1. Li2MgSnTe4 (Pmn21): r²SCAN+rVV10 cell volume per atom 32.3 Å³ per atom
2. Mg₃Pd₂AuH₃ (Pmmm): DFT-PBE volumetric mass density 7.14 g/cm³, E_compound − E_competing phases 51 meV atom⁻¹, crystal binding energy relative to isolated atoms 2.83 eV per atom, N(EF) 0.22 per eV per atom
3. BiRuTe (P21/c): r²SCAN, of the electrons alone, at long wavelengths refractive index n 5.035, birefringence δ 0.417
4. Ag₅Ge (R32): DFT (r2SCAN) cell volume per atom 17.3 Å³ per atom